Within DFT (r2SCAN), ZrTi3Mn6Cu2 [P3m1] is found to have a crystallographic density Dx of 6.25 g/cm³, a cohesive energy (E_coh) of 4.03 eV per atom and a D(EF) of 0.417 per eV per atom.
Within DFT (r2SCAN), Hf5B2 [Cmmm] is found to have a volume per atom of 17.1 Å³ per atom.